When monoclinic ZnSb₂ (1 0 0) (P2₁/c) (9.8 Å film) is calculated with rev-vdW-DF2, the valence band maximum below the vacuum level is 4.5 eV.

When orthorhombic Pb₄CdS₅ (1 0 0) (Immm) (8.2 Å film) is calculated with HSE06, the valence band maximum below the vacuum level is 5.1 eV.

When a film, in (112̄0) orientation, of FrLuS₂ (about 8 Å thick (on the ordered crystal's own axes), with Cs for the outermost Fr) is calculated with HISS, the valence band maximum below the vacuum level is 5.1 eV.

When the (11-20) surface of LaZnPS (R-3m) (8.6 Å film) is calculated with HSE06, the valence band maximum below the vacuum level is 4.7 eV.

When a 2D sheet of monoclinic Ga₂TeS (C2/m) (1 layer) is calculated with PBEsol+D3(BJ), the valence band maximum below the vacuum level is 5.6 eV.

We ran HSE06 on the (100) surface of CuNb2O6 (P-1) (10.9 Å film) (remark: not the ground state) and found that its valence band maximum below the vacuum level is 7.4 eV.

When rhombohedral SnGeSeTe (112̄0) (R3m) (6.3 Å film) is calculated with LAK, the valence band maximum below the vacuum level is 4.8 eV.

We ran r²SCAN+D3(BJ) on a sheet of Tl2O2ClBr (Pmm2) (3 layers) (remark: doubtful) and found that its valence band maximum below the vacuum level is 7.8 eV.

We ran PBEsol on a film, in (001) orientation, of NdTeCl (about 8 Å thick) and found that its valence band maximum below the vacuum level is 5.6 eV.

When a film, in (101̄1) orientation, of Na₂Li₂PbSb₂ (about 8 Å thick (on the ordered crystal's own axes), with In for the outermost Li) is calculated with r²SCAN, the valence band maximum below the vacuum level is 4.3 eV.

When monoclinic In₂Ga₂S₃Se₃ (1 0 0) (C2) (9.5 Å film) is calculated with HSE06, the valence band maximum below the vacuum level is 6.3 eV.

When rhombohedral Ga₄AlAs₄Sb (112̄0) (R3m) (4.1 Å film) is calculated with PBEsol, the valence band maximum below the vacuum level is 5.2 eV.